At the r2SCAN+rVV10 level, YIn<sub>3</sub>Cl<sub>6</sub> (P2<sub>1</sub>/c) shows a V/N of 29.8 Å³ per atom.